First-principles data

Li3Y2As2P (R3m) by HSE06 with spin-orbit coupling => theoretical band-gap energy 0.1 eV